Computed values

Formula  Space group  Functional  Result
Zn3InGa3  P63/mmc  DFT (r2SCAN)  In quadrupolar coupling magnitude 87.0 MHz; highest-frequency In NQR line 14.5 MHz; principal EFG component Vzz at the Ga site -4.68 ×10²¹ V/m²; ηQ(Ga) 0.72; Ga quadrupolar coupling magnitude 19.4 MHz; highest-frequency Ga NQR line 10.5 MHz
Sc8Co2In  C2/m  DFT (r2SCAN)  In quadrupolar coupling magnitude 68.2 MHz; highest-frequency In NQR line 11.3 MHz